DFT results

When Na2LaAg(BO3)2 in P2_1/c (temperature: 800) is calculated with PET-MAD corrected by r2SCAN, by classical dynamics, the mean linear thermal expansion from 300 K to 800 K in dynamics under a potential corrected by DFT is 20.6 10⁻⁶/K. We ran PET-MAD corrected by r2SCAN+rVV10, by classical dynamics on Cs3AgZnGaSb3 in P-6 (temperature: 800) and found that its mean linear thermal expansion from 300 K to 800 K in dynamics under a potential corrected by DFT is 20.3 10⁻⁶/K.